| Formula | Case | Method | Magnetic moment from the spin density inside the Mo's atomic spheres at a simulation time of 14.84 fs [μ_B] | Magnetic moment from the spin density inside the Mo's atomic spheres at a simulation time of 28.18 fs [μ_B] | Magnetic moment from the spin density inside the Mo's atomic spheres at a simulation time of 46.5 fs [μ_B] | Magnetic moment from the spin density inside the Mo's atomic spheres at a simulation time of 67.99 fs [μ_B] | Magnetic moment from the spin density inside the Mo's atomic spheres at a simulation time of 93.04 fs [μ_B] | Magnetic moment from the spin density inside the Mo's atomic spheres at a simulation time of 122.77 fs [μ_B] |
|---|---|---|---|---|---|---|---|---|
| surface obtained by adding 1.3 S atoms per nm² to bare Mo(100) | recoil ejection of Mo from the surface, single MD trajectory, 7.485 eV outward normal recoil of Mo (9 Mo-Mo, 1 Mo-S surface bonds, depth 1.42 Å below the top atom), cell area 0.79 nm², 0 K | r²SCAN molecular dynamics | 0.29 | 2.64 | 3.61 | 4.08 | 4.28 | 4.40 |